| Compound | Space group | System | Theory | Calculated electronic band gap [eV] |
|---|---|---|---|---|
| TiGeSiO6 | P2 | -3% uniaxial strain along [010], other dimensions held | optB88-vdW | 4.4 |